Computed values

## PdSe6Cl2 [P21/c], As substituting for Se (site 1 of 3), 1 in 24
r²SCAN+rVV10 results
unit cell dimension a: 4.274 Å
unit-cell parameter b: 8.506 Å
lattice parameter c: 12.97 Å
average bond length at the dopant site (2 nearest neighbors): 2.411 Å
relative change in mean atomic volume: -0.160 %